1. LaTiVO6 (#2), no spin: r2SCAN volumetric mass density 4.80 g cm⁻³, cohesive energy 6.63 eV per atom
2. W3CrPt8 (Cmmm): r2SCAN volumetric mass density 19.91 g cm⁻³, energy relative to the most stable decomposition products 29 meV/atom, cohesive energy 6.40 eV per atom, density of states at the Fermi level 0.52 per eV per atom
3. K3OsNb2O6(BO3)2 (#25): r2SCAN volumetric mass density 4.56 g cm⁻³, energy relative to the most stable decomposition products 16 meV/atom, cohesive energy 5.91 eV per atom
4. LiCa3IrO6 (#167): r2SCAN volumetric mass density 5.24 g cm⁻³, energy relative to the most stable decomposition products -7 meV/atom, cohesive energy 5.31 eV per atom
5. CuTi2S4 (#6): r2SCAN volumetric mass density 3.78 g cm⁻³, cohesive energy 4.87 eV per atom, density of states at the Fermi level 0.516 per eV per atom
6. iron mononitride (#216): r2SCAN volumetric mass density 5.30 g cm⁻³, energy relative to the most stable decomposition products -106 meV/atom, cohesive energy 4.88 eV per atom
7. Ag3ZrNbS5 (#1): r2SCAN+rVV10 volumetric mass density 5.40 g cm⁻³, energy relative to the most stable decomposition products 34 meV/atom, cohesive energy 4.69 eV per atom, density of states at the Fermi level 0.17 per eV per atom
8. AuGeNbO5 (P21): r2SCAN volumetric mass density 7.73 g cm⁻³, energy relative to the most stable decomposition products 163 meV/atom, cohesive energy 5.29 eV per atom
9. RbFe5Ti5F36 (#10): r2SCAN+U volumetric mass density 2.98 g cm⁻³
10. Pa2AlC2 (I4/mmm): PBEsol volumetric mass density 10.63 g cm⁻³, energy relative to the most stable decomposition products -16 meV/atom, density of states at the Fermi level 0.70 per eV per atom
11. Mo3CrRh11Pt (#38): r2SCAN volumetric mass density 12.36 g cm⁻³, energy relative to the most stable decomposition products 33 meV/atom
12. Si3S4 (#19): r2SCAN volumetric mass density 1.98 g cm⁻³, energy relative to the most stable decomposition products 28 meV/atom, cohesive energy 4.31 eV per atom